Formula & Symmetry & Functional & Remark & Energy relative to the P6222 phase [meV per atom] \\
\hline
hexagonal CrSi2 & - & HSE06 hybrid DFT & doubtful: it includes the strain energy of another functional's geometry & 0.02 \\
α-cristobalite O2Si & - & PBEsol+D3(BJ) & doubtful: it includes the strain energy of another functional's geometry & 0.94 \\
SnO2 & P3121 & DFT-LDA & - & -194.4 \\
tetragonal Si2W & I4/mmm & TPSS & doubtful: it includes the strain energy of another functional's geometry & -64.00 \\
Se2Si & P3121 & DFT (PBE) & - & -107.8 \\
tetragonal GeO2 & - & PBE+D3 & - & -167.5 \\